Calculated properties

| Compound | Space group | Functional | Remark | Mean electron effective mass [m_e] |
|---|---|---|---|---|
| Ca4NSbTe | Cmcm | SOGGA11 | - | 0.29 |
| ordered GaP0.8As0.2 | Imm2 | DFT-PBEsol | doubtful | 0.34 |
| RbSrH2F | P4/mmm | WC | - | 0.45 |
| AgHg2InSe4 | I-42m | DFT-HSE06 | - | 0.04 |
| Cd2MgBeS2Se2 | Pm | DFT-PBEsol | - | 0.18 |
| HfSiC2 | R3m | SCAN+rVV10 | doubtful | 0.61 |
| BaCa8P6 | R-3 | DFT-r2SCAN | - | 0.78 |
| LiInTe2 | P3m1 | TASK | - | 0.42 |
| KRb2Ag3Sb2 | R-3m | HLE16 | doubtful | 0.30 |
| KLi2AsBr6 | R-3 | r²SCAN+SOC | - | 1.32 |
| SrCdF4 | I41/a | HISS | - | 0.55 |
| Sc2SnSiO7 | Cm | HLE16 | doubtful | 2.94 |
| HfGeO4 | I41/amd | DFT-HSE06 | - | 0.47 |
| Hf2CN4 | P-3m1 | DFT-r2SCAN | - | 0.91 |
| MgHg2TeSSe | P21 | WC | - | 0.07 |
| Sr2ScTaO6 | P4/mmm | r²SCAN+D3(BJ)-ATM | - | 0.62 |
| MgY2GeN4 | I-42m | DFT-r2SCAN | - | 0.28 |
| ordered Hg0.8Mg0.2S0.8Se0.2 | R3m | mBEEF | doubtful: the gap is so narrow that the bands may be inverted | 0.04 |
| HgAlAsSe | R3m | MVS | - | 0.14 |
| CsRbSn2F6 | Amm2 | DFT-PBEsol | doubtful | 0.77 |
| ordered Cd0.75Mg0.25S0.75Te0.25 | P3m1 | HISS | - | 0.19 |
| CdSnO3 | C2/m | DFT-r2SCAN | - | 0.22 |
| In2GaAlSb3As | P1 | DFT-r2SCAN | - | 0.04 |
| Na2HgBr2I2 | P1 | TM | - | 0.50 |
| RbSnAs | R3m | DFT (LDA) | - | 0.07 |
| Cu4Fe2SiGeS8 | Pm | HISS | - | 1.08 |
| Ca2ZnO2Br2 | C2/m | r²SCAN+D3(BJ)-ATM | - | 0.39 |
| NaMgBN2 | I-4m2 | DFT-PBEsol | - | 0.46 |
| ZnAl4As4S | R3m | AM05 | doubtful | 0.16 |
| CoIrSb2Te2 | P21 | vdW-DF3-opt1 | - | 0.98 |
| SnSi5C6 | Pmm2 | GLLB-SC | - | 0.30 |
| ordered Sc0.8In0.2N | I4/m | DFT (LDA) | - | 0.53 |